DFT results

[r2SCAN] low-density a-InGaZnO4 (ρ = 5.53 g/cm³), O atom (bonded to 1 In, 1 Ga and 2 Zn; 3.12 Å from the defect) at interstitial H (charge +1; as a hydroxyl; nearest metals Zn at 2.4 Å, In at 2.6 Å, In at 2.7 Å, Ga at 2.9 Å and In at 3.4 Å) (remark: not checked against measurements; a learned potential made the glass; includes a lasting rearrangement of the glass; without the cell's charged background, about 0.2 eV higher per unit of positive charge; with the core hole its sign may differ): initial-state O 1s binding-energy shift (relative to its element's mean in the defect-free film) = 0.03 eV, initial-state O 1s binding-energy shift (relative to the same atom without the defect) = 0.02 eV